Simulation summary

V_O near the interface of amorphous HfO2 deposited on monolayer WSe2, 2.0 Å into the amorphous HfO2 from interface 1, total charge 0, reaction: the O vacancy + H2 → 2 H on its cations; RPBE (remark: one path at one site in one model; the H2 is bound to the site; a doubtful saddle; no saddle lies above both ends; not checked against measurements); saddle-point energy relative to the neutral site and H2 at infinite separation: 0.29 eV
a regular Si-N bond near the interface of nitrided SiO2 on Si(001), 1.5 Å into the amorphous SiO2 from interface 1, total charge 0, reaction: Si-N + H2 → Si-H + H-N; r2SCAN (remark: one path at one site in one model; may include a change elsewhere in the stack; not checked against measurements); saddle-point energy relative to the neutral site and H2 at infinite separation: 2.33 eV; final-state energy relative to the isolated neutral site and gas-phase H2: 0.54 eV
a regular Zn-O bond near the interface of amorphous HfO2 on amorphous InGaZnO4, 0.4 Å into the amorphous HfO2 from interface 1, total charge 0, reaction: Zn-O + H2 → Zn-H + H-O; HISS (remark: one path at one site in one model; not checked against measurements); saddle-point energy relative to the neutral site and H2 at infinite separation: 2.35 eV
regular As-As bond near the Al2O3/As-terminated In0.5Ga0.5As(001) interface, 1.2 Å into the In0.5Ga0.5As from interface 2, the lower As-terminated (001) face of In0.5Ga0.5As against Al2O3, total charge 0, reaction: As-As + H2 → As-H + H-As; r²SCAN+rVV10 (remark: one path at one site in one model; a higher saddle may be missing; more than one step, with one saddle converged; not checked against measurements); saddle-point energy relative to the neutral site and H2 at infinite separation: 0.85 eV
V_O near the a-SiO2/a-InGaZnO4 interface, model 2, 0.5 Å into the amorphous InGaZnO4 from interface 2, total charge 0, reaction: among the atoms of the O vacancy + H2, a step that breaks In-Si, Zn-O and H-H and forms In-O, In-O, In-O, In-H, Zn-O, Zn-O and Si-H; RPBE (remark: one path at one site in one model; a more direct path may be much lower; not checked against measurements); saddle-point energy relative to the neutral site and H2 at infinite separation: 2.00 eV
near-interface O vacancy in Si4O5N2/Si(001), 0.8 Å into the amorphous Si4O5N2 from interface 1, total charge 0, reaction: among the atoms of Si-Si + H2, a step that breaks H-H and forms Si-H and Si-H; r2SCAN (remark: one path at one site in one model; a more direct path may be much lower; not checked against measurements); saddle-point energy relative to the neutral site and H2 at infinite separation: 1.08 eV
an O vacancy near the interface of HfO2/SiO2 on Si0.75Ge0.25(001) strained to Si, 0.7 Å into the amorphous SiO2 from interface 1, the upper (001) face of Si0.75Ge0.25 against SiO2, total charge 0, reaction: Si-Si + H2 → Si-H + H-Si; HSE06 (remark: one path at one site in one model; not checked against measurements); saddle-point energy relative to the neutral site and H2 at infinite separation: 1.66 eV; final-state energy relative to the isolated neutral site and gas-phase H2: -0.75 eV
near-interface oxygen vacancy in a-HfO2/a-SiO2, 2.0 Å into the amorphous HfO2 from interface 1, total charge 0, reaction: among the atoms of the O vacancy + H2, a step that breaks Hf-H, Hf-O, Hf-H, Hf-O, Hf-O and Hf-H and forms Hf-O, Hf-H, Hf-O, Hf-O, Hf-O, Hf-O, Hf-H, Hf-H and O-Si; r2SCAN (remark: one path at one site in one model; a more direct path may be much lower; may include a change elsewhere in the stack; a doubtful saddle; no saddle lies above both ends; not checked against measurements); saddle-point energy relative to the neutral site and H2 at infinite separation: 0.17 eV
normal Hf-O bond near the interface of a-HfO2 on a-InGa3Zn2O8, 3.0 Å into the amorphous HfO2 from interface 1, total charge 0, reaction: Hf-O + H2 → Hf-H + H-O; RPBE (remark: one path at one site in one model; not checked against measurements); saddle-point energy relative to the neutral site and H2 at infinite separation: 2.14 eV
a regular Zn-O bond near the interface of amorphous Al2O3 on amorphous In3GaZn2O8, 0.6 Å into the amorphous In3GaZn2O8 from interface 2, total charge 0, reaction: Zn-O + H2 → Zn-H + H-O; r2SCAN (remark: one path at one site in one model; may include a change elsewhere in the stack; not checked against measurements); saddle-point energy relative to the neutral site and H2 at infinite separation: 1.79 eV; final-state energy relative to the isolated neutral site and gas-phase H2: 0.76 eV